Computed values

tetragonal BaGaSbF(101) surface (P4/nmm), 8.3 Å film / r2SCAN / theoretical lowest direct band-gap energy E_dir 0.931 eV
trigonal InB₂P₂As(112̄0) surface (P3m1), 5.2 Å film / PBEsol / VBM depth below vacuum 4.4 eV
tetragonal SrIrCoB₂(100) surface (I4̄m2), 3.7 Å film / PBEsol / γ_surf 2.0 J m⁻²
Ta3Mo (Pmma), neutral Ta vacancy (site 2 of 3), 32-atom cell / HSE06 / density of states within about 0.4 eV of the Fermi energy 0.737 states/eV per atom
rhombohedral BaLa₂RuO₆ (R3̄), europium replacing lanthanum, 1 in 8 / HISS / theoretical largest gap near EF 2.947 eV / theoretical E_LUMO − E_HOMO 2.947 eV / net spin magnetization integrated over the cell 14 Bohr magnetons / largest local magnetic moment (spin contribution) 5.961 Bohr magnetons
Nb₃W₄Mo₄, (100) surface slab, about 14 Å thick (on the ordered crystal's own axes), with Co for the outermost W / HISS / density of states within about 0.2 eV of the Fermi energy 0.459 states/eV per atom / spin polarization near the Fermi level -5.27 % / largest local magnetic moment (spin contribution) 1.933 Bohr magnetons
rhombohedral CaNi₂RuO₆ (R3), indium replacing ruthenium, 1 in 4 / r2SCAN / net spin magnetization integrated over the cell 19 Bohr magnetons / largest local magnetic moment (spin contribution) 1.696 Bohr magnetons
hexagonal Mn₄AuC₂As(112̄0) surface (P6̄m2), 5.9 Å film / HSE06 / theoretical band gap Eg 0.0 eV
hexagonal ZrAuCu(112̄0) surface (P6̄m2), 6.7 Å film / r2SCAN / work function φ 4.4 eV
monoclinic ordered Ba₀.₂Sr₀.₈O(010) surface (C2/m), 3.7 Å film / r2SCAN / VBM depth below vacuum 3.3 eV
tetragonal V₃Cr₂(001) surface (I4/mmm), 14.5 Å film / r2SCAN / γ_surf 2.8 J m⁻²
AlGe9Si2 (P1), middle pair / HSE06 (remark: doubtful: it includes the strain energy of another functional's geometry) / binding energy Eb of the defect pair (negative for attraction) 0.136 eV
monoclinic CoAsO₄ (C2/m), two-dimensional crystal, 2 layers / rVV10 / theoretical band gap Eg 1.2 eV
Hf5C4N (C2/m), (100) surface, 4.7 Å film / PBEsol / work function φ 4.2 eV
monoclinic RuRhFe₂P₄ (Pm) / r2SCAN / net magnetization 0.1 Bohr magnetons per atom
tetragonal TaRh₅Ga₄ (P4/mmm), indium replacing gallium (site 2 of 2), 1 in 16 / r2SCAN / unit cell dimension a 2.939 Å / length of lattice vector c 16.28 Å / average of the 8 shortest interatomic distances from the doping site 2.668 Å / ΔV/V (per-atom volumes) 1.129 %